Calculated properties

[r2SCAN+rVV10//rev-vdW-DF2] HCN on tetragonal WSi2(112) with Si termination (remark: the same calculation in rev-vdW-DF2 missed its lab check on binding energies; the surface itself rearranges): harmonic free energy of adsorption at 10 Pa (200 °C) = -0.47 eV, harmonic free energy of adsorption at 10 Pa (300 °C) = -0.20 eV, harmonic free energy of adsorption at 10 Pa (400 °C) = 0.06 eV
[rev-vdW-DF2] AlHF2(ads) on Mo(110) (remark: this method missed its lab check on binding energies; a bond is so stretched that an adsorbate may be little more than its pieces): harmonic free energy of adsorption at 10 Pa (200 °C) = -1.21 eV, harmonic free energy of adsorption at 10 Pa (300 °C) = -0.96 eV, harmonic free energy of adsorption at 10 Pa (400 °C) = -0.72 eV
[r2SCAN+rVV10//rev-vdW-DF2] adsorbed cyclo[C(CCH2)CHCHCHCH] on the Ni-terminated δ-Ni2Si(100) surface (axes b < a < c) (remark: the same calculation in rev-vdW-DF2 missed its lab check on binding energies): harmonic free energy of adsorption at 10 Pa (200 °C) = -1.86 eV, harmonic free energy of adsorption at 10 Pa (300 °C) = -1.56 eV, harmonic free energy of adsorption at 10 Pa (400 °C) = -1.26 eV
[r2SCAN+rVV10//rev-vdW-DF2] Si-terminated MoSi2(10-11) slab (hexagonal bulk structure) with SiClI3 adsorbed (remark: the same calculation in rev-vdW-DF2 missed its lab check on binding energies): harmonic free energy of adsorption at 10 Pa (200 °C) = 0.64 eV, harmonic free energy of adsorption at 10 Pa (300 °C) = 0.91 eV, harmonic free energy of adsorption at 10 Pa (400 °C) = 1.18 eV
[rev-vdW-DF2] EtCpH adsorbed on Ru(10-11), EtCpH: 1-ethylcyclopentadiene (remark: this method missed its lab check on binding energies): harmonic free energy of adsorption at 10 Pa (200 °C) = -1.50 eV, harmonic free energy of adsorption at 10 Pa (300 °C) = -1.19 eV, harmonic free energy of adsorption at 10 Pa (400 °C) = -0.89 eV
[rev-vdW-DF2] CH3I/PtSi(011), Si-terminated, axes b < a < c (remark: this method missed its lab check on binding energies): harmonic free energy of adsorption at 10 Pa (200 °C) = 0.55 eV, harmonic free energy of adsorption at 10 Pa (300 °C) = 0.76 eV, harmonic free energy of adsorption at 10 Pa (400 °C) = 0.97 eV
[RPBE//rev-vdW-DF2] Ni(CH2CHCH2)Cp adsorbed on Ni/Si-terminated NiSi(010) (axes b < a < c) (remark: the same calculation in rev-vdW-DF2 missed its lab check on binding energies): harmonic free energy of adsorption at 10 Pa (200 °C) = 0.75 eV, harmonic free energy of adsorption at 10 Pa (300 °C) = 1.04 eV, harmonic free energy of adsorption at 10 Pa (400 °C) = 1.33 eV
[rev-vdW-DF2] PH3(ads) on Rh(211) (remark: this method missed its lab check on binding energies): harmonic free energy of adsorption at 10 Pa (200 °C) = -0.57 eV, harmonic free energy of adsorption at 10 Pa (300 °C) = -0.35 eV, harmonic free energy of adsorption at 10 Pa (400 °C) = -0.14 eV
[rev-vdW-DF2] cod adsorbed on Al-terminated θ-CuAl2(001), cod: 1,5-cyclooctadiene (remark: this method missed its lab check on binding energies): harmonic free energy of adsorption at 10 Pa (200 °C) = 0.05 eV, harmonic free energy of adsorption at 10 Pa (300 °C) = 0.33 eV, harmonic free energy of adsorption at 10 Pa (400 °C) = 0.61 eV
[rev-vdW-DF2] Si3H8 adsorbed on Ru/Si-terminated CsCl-type RuSi(110) (remark: this method missed its lab check on binding energies; an adsorbate has partly split): harmonic free energy of adsorption at 10 Pa (200 °C) = -2.35 eV, harmonic free energy of adsorption at 10 Pa (300 °C) = -2.03 eV, harmonic free energy of adsorption at 10 Pa (400 °C) = -1.72 eV
[RPBE//rev-vdW-DF2] AlCp adsorbed on Al-terminated γ-TiAl(110) (remark: the same calculation in rev-vdW-DF2 missed its lab check on binding energies): harmonic free energy of adsorption at 10 Pa (200 °C) = -0.17 eV, harmonic free energy of adsorption at 10 Pa (300 °C) = 0.07 eV, harmonic free energy of adsorption at 10 Pa (400 °C) = 0.31 eV
[rev-vdW-DF2] H2O adsorbed on Si-terminated Mo5Si3(110) (remark: this method missed its lab check on binding energies): harmonic free energy of adsorption at 10 Pa (200 °C) = 0.64 eV, harmonic free energy of adsorption at 10 Pa (300 °C) = 0.85 eV, harmonic free energy of adsorption at 10 Pa (400 °C) = 1.07 eV
[optB88-vdW//rev-vdW-DF2] cyclo[CH2CH2CH2CH2CHCH] adsorbed on Ir(111) (remark: the same calculation in rev-vdW-DF2 missed its lab check on binding energies): harmonic free energy of adsorption at 10 Pa (200 °C) = 0.01 eV, harmonic free energy of adsorption at 10 Pa (300 °C) = 0.29 eV, harmonic free energy of adsorption at 10 Pa (400 °C) = 0.57 eV
[r2SCAN+rVV10//rev-vdW-DF2] Ni(CO)4(ads) on Ni(111) (remark: the same calculation in rev-vdW-DF2 missed its lab check on binding energies; some starts fell apart, so it may be short-lived): harmonic free energy of adsorption at 10 Pa (200 °C) = -1.78 eV, harmonic free energy of adsorption at 10 Pa (300 °C) = -1.51 eV, harmonic free energy of adsorption at 10 Pa (400 °C) = -1.25 eV
[optB88-vdW//rev-vdW-DF2] adsorbed SiBr3Cl on Si-terminated C54-TiSi2(111) (remark: the same calculation in rev-vdW-DF2 missed its lab check on binding energies): harmonic free energy of adsorption at 10 Pa (200 °C) = 0.72 eV, harmonic free energy of adsorption at 10 Pa (300 °C) = 0.98 eV, harmonic free energy of adsorption at 10 Pa (400 °C) = 1.23 eV
[r2SCAN+rVV10//rev-vdW-DF2] CH3F surface species on a NiSi2(111) slab with silicon termination (remark: the same calculation in rev-vdW-DF2 missed its lab check on binding energies): harmonic free energy of adsorption at 10 Pa (200 °C) = 0.77 eV, harmonic free energy of adsorption at 10 Pa (300 °C) = 0.95 eV, harmonic free energy of adsorption at 10 Pa (400 °C) = 1.13 eV
[RPBE//rev-vdW-DF2] SiI4 surface species on a Mo3Si(110) slab with silicon termination (remark: the same calculation in rev-vdW-DF2 missed its lab check on binding energies; some starts fell apart, so it may be short-lived): harmonic free energy of adsorption at 10 Pa (200 °C) = 0.43 eV, harmonic free energy of adsorption at 10 Pa (300 °C) = 0.70 eV, harmonic free energy of adsorption at 10 Pa (400 °C) = 0.96 eV
[optB88-vdW//rev-vdW-DF2] CH3Cl adsorbed on Co/Si-terminated CoSi2(110) (remark: the same calculation in rev-vdW-DF2 missed its lab check on binding energies): harmonic free energy of adsorption at 10 Pa (200 °C) = 0.51 eV, harmonic free energy of adsorption at 10 Pa (300 °C) = 0.72 eV, harmonic free energy of adsorption at 10 Pa (400 °C) = 0.94 eV
[optB88-vdW//rev-vdW-DF2] BH2Cl adsorbed on Co(0001) (remark: the same calculation in rev-vdW-DF2 missed its lab check on binding energies): harmonic free energy of adsorption at 10 Pa (200 °C) = -0.62 eV, harmonic free energy of adsorption at 10 Pa (300 °C) = -0.36 eV, harmonic free energy of adsorption at 10 Pa (400 °C) = -0.10 eV
[r2SCAN+rVV10//rev-vdW-DF2] BH2OC(CH3)(CHC(CH3)(O)) adsorbed on Cu(111) (remark: the same calculation in rev-vdW-DF2 missed its lab check on binding energies): harmonic free energy of adsorption at 10 Pa (200 °C) = 0.63 eV, harmonic free energy of adsorption at 10 Pa (300 °C) = 0.90 eV, harmonic free energy of adsorption at 10 Pa (400 °C) = 1.16 eV
[optB88-vdW//rev-vdW-DF2] CH3CH(CH3)NCH2 on Al/Co-terminated CoAl(110) (remark: the same calculation in rev-vdW-DF2 missed its lab check on binding energies): harmonic free energy of adsorption at 10 Pa (200 °C) = -0.64 eV, harmonic free energy of adsorption at 10 Pa (300 °C) = -0.35 eV, harmonic free energy of adsorption at 10 Pa (400 °C) = -0.06 eV
[rev-vdW-DF2] Al(CH3CH(CH2)CH3)Cl2 on the Al-terminated Al3Ta(110) surface (remark: this method missed its lab check on binding energies): harmonic free energy of adsorption at 10 Pa (200 °C) = -0.75 eV, harmonic free energy of adsorption at 10 Pa (300 °C) = -0.46 eV, harmonic free energy of adsorption at 10 Pa (400 °C) = -0.18 eV
[rev-vdW-DF2] CH3CN on N/Ti-terminated TiN(100) (remark: this method missed its lab check on binding energies): harmonic free energy of adsorption at 10 Pa (200 °C) = 0.43 eV, harmonic free energy of adsorption at 10 Pa (300 °C) = 0.64 eV, harmonic free energy of adsorption at 10 Pa (400 °C) = 0.86 eV
[optB88-vdW//rev-vdW-DF2] HN(CH3)2 on Si-terminated HfSi(210) (b < c < a setting) (remark: the same calculation in rev-vdW-DF2 missed its lab check on binding energies): harmonic free energy of adsorption at 10 Pa (200 °C) = -0.30 eV, harmonic free energy of adsorption at 10 Pa (300 °C) = -0.05 eV, harmonic free energy of adsorption at 10 Pa (400 °C) = 0.19 eV